{"compound": "NaH", "space_group": "Fm-3m", "system": "(110) surface, 6.8 Å film", "method": "r2SCAN", "ionization potential [eV]": 4.42}
{"compound": "CdHg2Te3", "system": "(010) film, about 14 Å thick ({110} on the underlying cubic axes), with Se for the outermost Te", "method": "PBEsol", "ionization potential [eV]": 5.21}
{"compound": "Mg4PBr5", "space_group": "P-62m", "system": "(10-10) facet, t_film = 6.8 Å", "method": "r²SCAN+rVV10", "ionization potential [eV]": 5.95}
{"compound": "LiOH", "space_group": "P4/nmm", "system": "atomically thin sheet, 2-layer", "method": "LDA", "ionization potential [eV]": 5.11}
{"compound": "rock-salt NaF", "system": "(001) facet, t_film = 9.3 Å", "method": "HSE06@PBE", "ionization potential [eV]": 8.64}
{"compound": "4H-SnSe2", "system": "atomically thin sheet, 5-layer", "method": "LDA", "remark": "doubtful", "ionization potential [eV]": 6.01}
{"compound": "YScN2 (yttrium scandium nitride)", "system": "(110)-oriented film, approximately 10 Å thick, {100} in cubic notation, with aluminum replacing the outermost yttrium", "method": "LDA", "ionization potential [eV]": 4.97}
{"compound": "SnGeSb4Se8", "space_group": "C2/m", "system": "atomically thin sheet, 2-layer", "method": "rVV10", "ionization potential [eV]": 5.33}
{"compound": "Al2GaPAs2", "space_group": "Imm2", "system": "(100) facet, t_film = 7.9 Å", "method": "HSE06@PBE", "ionization potential [eV]": 5.74}
{"compound": "hexagonal Y2O3", "space_group": "P-3m1", "system": "(11-20) facet, t_film = 5.5 Å", "method": "PBEsol", "ionization potential [eV]": 3.89}
{"compound": "ordered PbS0.5Te0.5", "space_group": "C2/m", "system": "(010) facet, t_film = 4.4 Å", "method": "PBE", "ionization potential [eV]": 4.77}
{"compound": "PtS2", "space_group": "P-3m1", "system": "sheet, 4 layers", "method": "LDA", "ionization potential [eV]": 5.52}